DFT results

We ran PBEsol on MgCd3F8 [Immm] and found that its maximum phonon frequency at Γ (simulation cell) is 472.5 cm-1 and its excess enthalpy over a mechanical mixture of P42/mnm MgF<sub>2</sub> and P42/mnm CdF<sub>2</sub> is 15.75 meV/atom.

When MgInGaO<sub>4</sub> [R3m, #160] (under biaxial strain of -3% in the (0001) plane) is calculated with WC, the calculated bandgap is 2.19 eV.

We ran OFR2 on ZrCo<sub>2</sub>Si<sub>2</sub> [I4/mmm, #139] and found that its DOS within ~0.2 eV of E<sub>F</sub> is 0.489 states/eV per atom.

We ran HSE06 on Cd<sub>3</sub>Al<sub>2</sub>GaSb<sub>3</sub>Te<sub>3</sub> [Cm, #8] and found that its formation energy per atom is -0.41 eV per atom.

We ran LDA on TiTaMoRh [F-43m] and found that its calculated bandgap is 0.00 eV.

We ran r²SCAN+D3(BJ) on NaGaVO<sub>4</sub> [I-4, #82] and found that its largest single-site spin moment (m<sub>max</sub>) is 0.796 μ_B.

When Mg4S3O5 [R3] is calculated with r²SCAN+D3(BJ)-ATM, the V/N is 12.5 Å³/atom.

We ran LDA on stannite Cu<sub>2</sub>CdSnS<sub>4</sub> (at 3 gigapascals) (remark: without LO-TO splitting) and found that its ω<sub>max</sub>(Γ) is 362 cm-1.

We ran PBEsol on Sr<sub>4</sub>GeTeI<sub>2</sub> [P2/m, #10] (+3% uniaxial strain parallel to [100]) and found that its total energy per atom referenced to zero strain is 3.839 meV/atom and its axial stress under uniaxial loading (tensile positive) is 1.105 GPa.

We ran r²SCAN on BaCrNiAs<sub>2</sub> [I-4m2, #119] (under biaxial strain of +1.2% in the (100) plane) (remark: doubtful) and found that its V/N is 21.5 Å³/atom.

We ran r²SCAN on TiOsTe [F-43m, #216] (remark: doubtful) and found that its low-frequency dielectric constant is 28.7.

When CdScInO<sub>4</sub> [Imma, #74] is calculated with CAM-B3LYP, the calculated bandgap is 6.53 eV.